First-principles data

rev-vdW-DF2 with spin-orbit coupling gives a 4-layer stack of MoS2 in AbA BcB AbA BaB stacking (sites lettered from the bottom, anions in capitals) (remark: not checked against measurements) a share of the conduction band minimum on layer 1 from the bottom of 12 %, a share of the conduction band minimum on layer 2 from the bottom of 24 %, a share of the conduction band minimum on layer 3 from the bottom of 45 % and a share of the conduction band minimum on layer 4 from the bottom of 19 %.